We ran r2SCAN+U on Sr2Co2O5 [Ima2] and found that its saturation magnetization is 0.16 T and its spin polarization ratio at the Fermi level is 77 %.
We ran r2SCAN+U on triclinic Fe16 Ni5 O32 Zn3 [P1, #1] and found that its saturation magnetization is 0.79 T.
We ran r2SCAN meta-GGA on tetragonal Co1 Fe2 In1 N1 [P4/mmm, #123] and found that its saturation magnetization is 1.10 T and its spin polarization ratio at the Fermi level is -57 %.
When monoclinic Br12 Ca5 Mn1 [C2/m, #12] is calculated with r2SCAN+U+rVV10, the saturation magnetization is 0.10 T.